[r2SCAN+rVV10] BaAg3Sb2 (P-3m1): calculated band gap = 0.0 eV